rhombohedral CuK5Sb2 (R-3m, No. 166), (10-10) facet, 5.1 Å film by BLYP (remark: doubtful: it includes the strain energy of another functional's geometry) => surface energy σ 0.3 J m⁻²
tetragonal BiFeO4 (I41md, No. 109), (110) facet, 7.3 Å film by r2SCAN => surface energy σ 0.6 J m⁻²
tetragonal N4NbTiZr2 (P4mm, No. 99), (110) facet, 8.9 Å film by r2SCAN+SOC (remark: doubtful: it includes the strain energy of another functional's geometry) => surface energy σ 1.4 J m⁻²
orthorhombic BNiTa (Cmcm, No. 63), (001) facet, 9.1 Å film by CHGNet 0.3.0 (machine-learned potential) => surface energy σ 2.1 J m⁻²
rhombohedral AlPt6Zn8 (R-3, No. 148), (10-11) facet, 11.7 Å film by r2SCAN+rVV10 => surface energy σ 1.6 J m⁻²
Ir2Ni (Immm), (001) surface, 11.7 Å film by rev-vdW-DF2 (remark: doubtful: it includes the strain energy of another functional's geometry) => surface energy σ 3.7 J m⁻²
orthorhombic AlMg5Pt6 (Immm, No. 71), (001) facet, 12.4 Å film by r2SCAN => surface energy σ 1.6 J m⁻²
tetragonal Ga2Ni5Si (I4/mmm, No. 139), (100) facet, 9.1 Å film by SevenNet-0 (machine-learned potential) => surface energy σ 1.3 J m⁻²
rhombohedral ordered ZnS0.5Te0.5 (R3m, No. 160), (11-20) facet, 8.1 Å film by LDA (remark: doubtful: it includes the strain energy of another functional's geometry) => surface energy σ 0.4 J m⁻²
monoclinic BaInPd (C2/m, No. 12), (110) facet, 8.8 Å film by PBEsol => surface energy σ 0.9 J m⁻²
trigonal Cu2Mg3Rh (P-3m1, No. 164), (10-10) facet, 3.8 Å film by r2SCAN+D3(BJ)-ATM => surface energy σ 1.4 J m⁻²
rhombohedral ordered AlP0.4As0.2Sb0.4 (R3m, No. 160), (11-20) facet, 6.1 Å film by HSE06 => surface energy σ 0.7 J m⁻²
hexagonal AlCMoTi (P63mc, No. 186), (11-20) facet, 7.5 Å film by PBEsol => surface energy σ 2.8 J m⁻²
tetragonal AgAl2Ti (I-4m2, No. 119), (100) facet, 3.9 Å film by r2SCAN+SOC => surface energy σ 1.7 J m⁻²
orthorhombic ordered Mg0.5Hg0.5Se (Pna21, No. 33), (100) facet, 11.1 Å film by PBEsol => surface energy σ 0.3 J m⁻²
Pt4CuGa (C2/m), (100) surface, 5.5 Å film by vdW-DF2 (remark: doubtful: it includes the strain energy of another functional's geometry) => surface energy σ 1.2 J m⁻²
monoclinic Al2CFe2La2 (C2/m, No. 12), (010) facet, 4.2 Å film by LDA (remark: doubtful: it includes the strain energy of another functional's geometry) => surface energy σ 1.6 J m⁻²
pyrite-type RuS2 (Pa-3, No. 205), (110) facet, 7.9 Å film by MACE-MPA-0 (machine-learned potential) => surface energy σ 1.7 J m⁻²
monoclinic Al3Pd7 (C2/m, No. 12), (110) facet, 7.7 Å film by MEAM (force field) => surface energy σ 1.7 J m⁻²
tetragonal Co3Pd (I4/mmm, No. 139), (100) facet, 3.6 Å film by MACE-MPA-0 (machine-learned potential) => surface energy σ 1.9 J m⁻²
monoclinic Ag2Co2Cu (C2/m, No. 12), (001) facet, 5.5 Å film by HSE06 (remark: doubtful: it includes the strain energy of another functional's geometry) => surface energy σ 1.1 J m⁻²
Pt (P63/mmc), (0001) surface, 11.5 Å film by PBEsol => surface energy σ 1.7 J m⁻² [measured: Pt (phase not stated): mean surface energy 2.28 J/m² (at melting point)]
tetragonal CuRh5 (P4/mmm, No. 123), (110) facet, 7.6 Å film by SevenNet-0 (machine-learned potential) => surface energy σ 1.9 J m⁻²
tetragonal Hf2Ir3Mg (P4/mmm, No. 123), (110) facet, 6.7 Å film by HSE06 (remark: doubtful: it includes the strain energy of another functional's geometry) => surface energy σ 2.0 J m⁻²